DFT results

Formula	Symmetry	Case	Method	Remark	EA [eV]
RuBiSb	P21/c	(010) surface, 13.6 Å film	DFT-r2SCAN	-	4.52
Mo2N3	Cm	(010) face, thickness t = 12.8 Å	HISS	-	4.12
TaNb2O6	P4_2/mnm	(100) face, thickness t = 9.8 Å	DFT-PBEsol	-	4.76
ZnMoO4	C2/c	freestanding sheet, N = 2 layers	r2SCAN+rVV10	-	4.91
LiSO3F	C2/m	freestanding sheet, layer number N = 1	rVV10	-	2.32
ZrSn2S2Se4	Cm	freestanding sheet, layer number N = 1	DFT (LDA)	-	5.81
Cd3Hg2S3Se2	C2	(100) face, thickness t = 18.8 Å	DFT (LDA)	-	5.51
NiBi2F8	-	Pb substituting for Bi in a sheet, 1-in-6 replacement	HISS	not the ground state	6.79
ZrS3	P2_1/m	freestanding sheet, layer number N = 1	MS-PBEl	-	4.63
K2PtH4	P4_2/mnm	(100) face, thickness t = 8.3 Å	MS2	-	1.59
Cd3ZnS3Te	R3m	(11-20) face, thickness t = 8.3 Å	PBEsol+D3(BJ)	-	4.53
ScAg2InO4	P-3m1	(10-10) face, thickness t = 8.4 Å	DFT-r2SCAN	-	4.35
KCl3	P-1	(001) face, thickness t = 7.6 Å	mTASK	-	3.77
CoPS	P2_1/c	(110) face, thickness t = 11.3 Å	DFT-HSE06	-	4.74
In4P3As	-	(11-20) film, about 10 Å thick ({110} on the underlying cubic axes), with N for the outermost As	DFT-HSE06	-	4.00
Ba3ZnN2O	P4/mmm	(110) surface, 8.6 Å film	DFT-r2SCAN	-	1.63
SrMgH4	Cmc21	(010) surface, 6.6 Å film	DFT-PBEsol	-	2.57
double perovskite La2ZnTiO6	-	(010) face, thickness t = 8.4 Å	DFT-HSE06	-	2.03
CaCu2GeS4	I-42m	(100) surface, 14.5 Å film	DFT-PBEsol	-	3.86
2H-WTe2	-	freestanding sheet, N = 4 layers	revTPSS	-	3.76
Tl2ZrBr6	C2/m	(001) face, thickness t = 12.2 Å	optB88-vdW	-	4.24
orthorhombic perovskite YGaO3	-	(001) face, thickness t = 7.9 Å	r2SCAN+D3(BJ)	-	3.02
KYTe2	R-3m	(10-10) face, thickness t = 7.7 Å	SCAN+rVV10	-	3.94
SbGaS2Te	Cc	(010) face, thickness t = 9.3 Å	DFT-HSE06	-	4.53
CuV2O6	P-1	(110) face, thickness t = 12.8 Å	DFT-PBEsol	-	7.40
CsAgTeCl6	P312	(11-20) surface, 6.9 Å film	DFT-r2SCAN	-	4.30
WMoS3Se	-	neutral Se vacancy defect in a sheet, calculated in a cell of 36 atoms	HSE12	doubtful	4.41
BiF2Cl	-	(001)-oriented film, film thickness ~14 Å, plane indexed on the ordered lattice, H replacing the outermost F atoms	DFT (LDA)	-	4.24
HgB2C8N8	P-3m1	freestanding sheet, layer number N = 1	r2SCAN+D3(BJ)	-	4.68
KTlO2	R-3m	(11-20) face, thickness t = 6.9 Å	DFT-r2SCAN	-	3.12
InGa2B2P5	R3m	(11-20) surface, 3.6 Å film	DFT-PBEsol	-	4.03
GeSi4	I4_1/amd	(001) face, slab thickness 6.8 Å, H-passivated	DFT-r2SCAN	-	3.53